Computed values

At the r2SCAN level, RbF·H<sub>2</sub>O (space group No. 12) shows a calculated E<sub>g</sub> (direct) of 6.12 eV. At the r2SCAN level, Ti<sub>2</sub>ON<sub>2</sub> (space group No. 1) shows a density ρ of 4.43 g/cm^3, a ΔE vs. competing phases of 59 meV/atom and an atomization energy per atom of 6.49 eV atom⁻¹. At the r2SCAN level, the (10-10) surface of Ti9GeAs8 (space group P-6m2) shows an adsorption energy of the undissociated H<sub>2</sub> molecule with the r²SCAN meta-GGA of -0.23 eV. At the r²SCAN+rVV10 level, the (122) surface of Mg4Te3S (space group Pmm2) shows a surface energy per unit area of 0.50 J/m^2. At the r²SCAN+rVV10 level, Na<sub>3</sub>BiTe<sub>3</sub> (space group No. 198) shows a density ρ of 5.16 g/cm^3, a ΔE vs. competing phases of 44 meV/atom and an atomization energy per atom of 2.72 eV atom⁻¹. At the r²SCANh level, Lu<sub>4</sub>Ta<sub>12</sub>O<sub>35</sub>S (space group No. 8) shows an E<sub>f</sub> of -3.22 eV atom⁻¹. At the PBEsol level, TaMo<sub>13</sub>As (space group No. 129) shows an atomic volume of 15.5 Å³ per atom. According to r2SCAN, YIr<sub>3</sub>B (space group No. 7) has a bulk modulus of 229 GPa. At the HSE06 level, MgWN2 (space group R3m) shows a calculated E<sub>g</sub> (direct) of 2.57 eV, a calculated E<sub>g</sub> (with SOC) of 1.56 eV, a density ρ of 10.12 g/cm^3 and a ΔE vs. competing phases of 40 meV/atom. At the r2SCAN level, In<sub>2</sub>(CN<sub>2</sub>)<sub>3</sub> (space group No. 182) shows a density ρ of 3.77 g/cm^3 and an atomization energy per atom of 5.17 eV atom⁻¹. According to r2SCAN, BaIn<sub>2</sub>O<sub>4</sub> (space group No. 227) has an average surface energy γ<sub>avg</sub> of the Wulff particle of 0.82 J/m^2, an area fraction of the dominant facet family in the Wulff shape of 58 %, an equilibrium crystal shape (ECS) flatness of 1, an elongation ratio of the Wulff shape of 1, an ECS sphericity of 0.94 and an E<sub>form</sub> (5 nm NP) of -2.000 eV atom⁻¹. At the r²SCAN+rVV10 level, ZnBe<sub>3</sub>Te<sub>4</sub> (space group No. 160) shows a density ρ of 5.25 g/cm^3, a ΔE vs. competing phases of 22 meV/atom and an atomization energy per atom of 3.38 eV atom⁻¹. According to r2SCAN, MgAl<sub>2</sub>SnN<sub>4</sub> (space group No. 7) has a calculated E<sub>g</sub> (direct) of 2.73 eV. At the r2SCAN level, Sc8ThN9 (space group P-3m1) shows an atomic volume of 12.0 Å³ per atom. At the r2SCAN level, KSrSiTe<sub>3</sub> (space group No. 63) shows an E<sub>f</sub> of -1.11 eV atom⁻¹. At the r2SCAN level, CsSc<sub>2</sub>ThAsTe<sub>3</sub> (space group No. 160) shows an atomic volume of 31.0 Å³ per atom. According to r²SCAN, against HSE06's band edges, substitutional B on the C site (B<sub>C</sub>) in Sc<sub>2</sub>(CO<sub>3</sub>)<sub>3</sub> (scandium carbonate) (space group No. 167) has an acceptor level above the VBM of 1.81 eV and an ionisation energy of the defect's deepest level with respect to the closer band edge of 1.81 eV. According to HSE06, Rb3Zr2I7 (space group C2/c) has a calculated E<sub>g</sub> (direct) of 1.03 eV. According to HSE06+D3, LiCu<sub>3</sub>I<sub>4</sub> (space group No. 62) has an atomic volume of 26.9 Å³ per atom. According to evGW0 from r²SCAN, AgMg2AlTe4 (space group I-42m) has a lowest direct quasiparticle bandgap at the evGW₀ level of 3.32 eV. According to HSE06, Mg<sub>4</sub>Al<sub>11</sub>O<sub>20</sub> (space group No. 166) has a calculated E<sub>g</sub> (direct) of 2.65 eV. According to r2SCAN, MnP-type rhodium monoarsenide has a rigidity modulus of 69 GPa and a modulus of elasticity of 182 GPa. At the r2SCAN level, the (001) surface of ordered Cs<sub>0.25</sub>Na<sub>0.75</sub>Li<sub>3</sub>GeO<sub>4</sub> (space group No. 87) shows a surface energy per unit area of 0.64 J/m^2. At the HSE06 level, CaCu<sub>2</sub>Se<sub>2</sub> (space group No. 164) shows a calculated E<sub>g</sub> (direct) of 1.88 eV.